Computed values

a-HfO2 (6.7 OH/nm²), tetrakis(dimethylamido)hafnium adsorbed on a full inhibitor layer of butyltrihydroxysilane (bound by Si(nBu)(OH)3 + OH* → SiC4H11O3* + H2O; 4.2 per nm²), less one molecule per cell,, surface cell area 1.19 nm² / transition-state theory on r²SCAN+rVV10 (remark: not checked against measurements; one patch of a glass that a learned potential made; the reference layer relaxed to a lower form; with estimated vibrations) / E_a(molecular desorption, 250 °C) in the Arrhenius rate law: 0.87 eV / log10(A_des / s⁻¹) for molecular desorption at 250 °C: 19.1 / log10 of the rate coefficient for molecular desorption in s⁻¹ at 150 °C: 8.7 / log10 of the rate coefficient for molecular desorption in s⁻¹ at 250 °C: 10.7 / log10 of the rate coefficient for molecular desorption in s⁻¹ at 350 °C: 12.0